Calculated properties

Task: estimate the RPBE on rescaled PBEsol geometries result for F atom adsorption on the (110) surface of RuAl in #221 (stepped (5 4 -1) surface, unreconstructed, step direction [1-11], 10.9 Å terrace width, F midway across the terrace with 10.3 Å of step per F, bonded to 1 Al and 1 Ru on the terrace) (remark: not checked against measurements).
Answer: energy relative to its best terrace site 0.00 eV